Computed values

Formula, System, Functional, Remark, Segregation energy from a substitutional site in bulk Cu (negative if bound) (most stable site) [eV]
Ag at the Σ11 (113)[1-10] symmetric tilt grain boundary in fcc Cu, one solute atom per 0.85 nm², PBEsol, the same calculation in r2SCAN missed its lab check, -0.25